First-principles data

According to r2SCAN, ZrTaGaC (P-3m1, trigonal) (P-3m1 order with 0% unlike pairs) has an atomic volume of 15.5 Å3/atom.